PBEsol on rescaled r2SCAN geometries run on molybdenum (Mo) in Im-3m, Cl_Mo + N_i defect complex, 108-site supercell, pair distance 2.78 Å, no shared host neighbors, N coordinated to 5 Mo (remark: not checked against measurements; the interaction reaches far, so further shells and periodic images may matter) finished: binding energy (positive for attraction) = 0.710 eV